r2SCAN meta-GGA run on PdPt3Sn8 (space group Pm-3m) finished: atomic volume = 22.8 Å^3/atom
HSE06 hybrid DFT run on monoclinic HgAu2GeS3Se (space group Cm, #8) (remark: doubtful: it relaxed to a cell whose proportions differ from the given one's by over 8%) finished: atomic volume = 25.5 Å^3/atom